CoNiB in Ima2 was studied in PET-OMat-S (machine-learned potential), where its bulk elastic modulus equals 257 GPa.
Within DFT-PBEsol, a neutral Au-on-Ag antisite defect in AuAg in P$\bar{6}$m2 (36-atom cell, Ag-rich growth conditions) (remark: doubtful: it includes the strain energy of another functional's geometry) is found to have a defect formation enthalpy ΔH$_f$ of -0.02 eV.
Within rev-vdW-DF2, a neutral W vacancy (site 2 of 2) in W3MoTe8 in P-6m2 (36-atom cell) is found to have an avg. 1NN radial relaxation around the defect (+ outward, − inward) of -0.070 Å and a largest atomic shift in the host crystal of 0.073 Å.
Within DFT-PBEsol, a neutral Si-on-Pt antisite defect in MnP-type platinum monosilicide (32-atom supercell) is found to have a density of states within about 0.4 eV of the Fermi energy of 0.285 states/eV per atom.